At the PBE0-D3(BJ)//ωB97X-D3(BJ) level, the gas-phase dissociative electron attachment e⁻ + Mo(EtCp)(CO)(NO) → Mo(CO)(NO) + EtCp⁻ (remark: not checked against measurements; the double hybrid and the other functionals disagree; a ground state's spin is unsure) shows a thermochemical threshold energy at 0 K of 2.82 eV.
At the B2GP-PLYP-D3(BJ)//ωB97X-D3(BJ) level, the gas-phase reaction e + C2F5I → CF3⁺ + CF2I + 2e (parent molecule: pentafluoroiodoethane) (remark: this method's mean absolute error is over its lab check's limit) shows a thermochemical threshold energy at 0 K of 12.81 eV.
According to PBE0-D3(BJ)//ωB97X-D3(BJ), the dissociative attachment process e + CClBr3 → Br⁻ + CClBr2 in the gas phase (remark: not checked against measurements) has a thermochemical threshold energy at 0 K of -1.11 eV.
According to r2SCAN-D4//ωB97X-D3(BJ), the electron-induced loss of a singly charged fluorine cation from gas-phase RhF6 leaving neutral RhF5 and 2 free electrons (remark: not checked against measurements) has a thermochemical threshold energy at 0 K of 20.25 eV.
At the PBE0-D3(BJ)//ωB97X-D3(BJ) level, the gas-phase dissociative ionization e⁻ + SO2H2 → HSO2⁺ (rearranged) + H + 2 e⁻ (remark: not checked against measurements) shows a thermochemical threshold energy at 0 K of 10.94 eV.
According to r2SCAN-D4//ωB97X-D3(BJ), the electron-induced breakup of a free SnOI2 molecule into structurally rearranged SnI2⁺, a neutral oxygen atom and 2 outgoing electrons (remark: not checked against measurements) has a thermochemical threshold energy at 0 K of 11.37 eV.
According to B2GP-PLYP-D3(BJ)//ωB97X-D3(BJ), the gas-phase ion-pair formation e⁻ + InMe(OiPr) → InMe⁻ + OiPr⁺ (rearranged) + e⁻ (remark: not checked against measurements) has a thermochemical threshold energy at 0 K of 7.45 eV.
At the B2GP-PLYP-D3(BJ)//ωB97X-D3(BJ) level, the gas-phase dissociative electron attachment e⁻ + TaCl5(NHMe2) → TaCl4(NHMe2)⁻ + Cl (remark: not checked against measurements) shows a thermochemical threshold energy at 0 K of 2.40 eV.
According to r2SCAN-D4//ωB97X-D3(BJ), the gas-phase DI channel e⁻ + ZnCl(OAc) → 2e⁻ + Zn(OAc)⁺ + Cl (remark: not checked against measurements) has a thermochemical threshold energy at 0 K of 12.49 eV.
At the CCSD(T)//ωB97X-D3(BJ) level, the gas-phase ion-pair formation e⁻ + GeS2 → GeS⁺ + S⁻ + e⁻ (remark: not checked against measurements) shows a thermochemical threshold energy at 0 K of 10.62 eV.
According to r2SCAN-D4//ωB97X-D3(BJ), the gas-phase dissociative ionization e⁻ + WO2(OiPr)2 → WO(OiPr)2 + O⁺ + 2 e⁻ (remark: not checked against measurements) has a thermochemical threshold energy at 0 K of 21.01 eV.
According to PBE0-D3(BJ)//ωB97X-D3(BJ), the gas-phase dissociative electron attachment e⁻ + AlMe2(OH2) → AlMe(OH2)⁻ (as loosely held pieces) + CH3 (remark: not checked against measurements) has a thermochemical threshold energy at 0 K of 2.03 eV.
At the r2SCAN-D4//ωB97X-D3(BJ) level, the gas-phase dissociative ionization e⁻ + Hf(iPr)Cl3 → Hf(iPr)Cl2 + Cl⁺ + 2 e⁻ (remark: not checked against measurements) shows a thermochemical threshold energy at 0 K of 18.49 eV.
According to PBE0-D3(BJ)//ωB97X-D3(BJ), the gas-phase dissociative ionization e⁻ + SiH3(OSiMe3) → SiH2(OSiMe3) + H⁺ + 2 e⁻ (remark: not checked against measurements) has a thermochemical threshold energy at 0 K of 17.36 eV.
At the B2GP-PLYP-D3(BJ)//ωB97X-D3(BJ) level, the gas-phase dissociative ionization e⁻ + BMe2(AsH3) → BMe2 + AsH3⁺ + 2 e⁻ (remark: not checked against measurements; the neutral has a lower form) shows a thermochemical threshold energy at 0 K of 10.12 eV.
According to PBE0-D3(BJ)//ωB97X-D3(BJ), the electron-induced loss of a singly charged bromine cation from gas-phase TeBr4 leaving neutral TeBr3 and 2 free electrons (remark: not checked against measurements) has a thermochemical threshold energy at 0 K of 13.60 eV.
At the ωB97M-V//ωB97X-D3(BJ) level, the capture of a free electron by vapor-phase SnO(OH)2 with dissociation to SnO(OH)⁻ + OH (remark: not checked against measurements) shows a thermochemical threshold energy at 0 K of 0.12 eV.
At the B2GP-PLYP-D3(BJ)//ωB97X-D3(BJ) level, the gas-phase dissociative ionization e⁻ + InCl3(PMe3) → InCl2(PMe3) + Cl⁺ + 2 e⁻ (remark: not checked against measurements) shows a thermochemical threshold energy at 0 K of 16.92 eV.
According to ωB97M-V//ωB97X-D3(BJ), the dissociative attachment process e + TiCl4 → Cl⁻ + TiCl3 in the gas phase (remark: not checked against measurements; unsure, as CCSD(T) disagrees) has a thermochemical threshold energy at 0 K of 0.03 eV.
At the B2GP-PLYP-D3(BJ)//ωB97X-D3(BJ) level, the gas-phase dissociative ionization e⁻ + V(iPr)Cl3 → VCl3 + iPr⁺ + 2 e⁻ (remark: not checked against measurements; spin-contaminated) shows a thermochemical threshold energy at 0 K of 8.87 eV.
At the r2SCAN-D4//ωB97X-D3(BJ) level, the gas-phase dissociative electron attachment e⁻ + AsH2Me → AsH2 + CH3⁻ (remark: not checked against measurements) shows a thermochemical threshold energy at 0 K of 2.57 eV.
According to r2SCAN-D4//ωB97X-D3(BJ), the gas-phase dissociative ionization e⁻ + ZnCl(Me-amd) → ZnCl⁺ + Me-amd + 2 e⁻ (Me-amd: N,N'-dimethylacetamidinato) (remark: not checked against measurements) has a thermochemical threshold energy at 0 K of 12.64 eV.
At the r2SCAN-D4//ωB97X-D3(BJ) level, gas-phase negative ion formation via e⁻ + InClI → InI⁻ + Cl (remark: not checked against measurements) shows a thermochemical threshold energy at 0 K of 1.44 eV.
According to ωB97M-V//ωB97X-D3(BJ), the gas-phase ion-pair formation e⁻ + Si(NC4H8) → Si⁻ + NC4H8⁺ (rearranged) + e⁻ (ligand: pyrrolidino) (remark: not checked against measurements) has a thermochemical threshold energy at 0 K of 7.79 eV.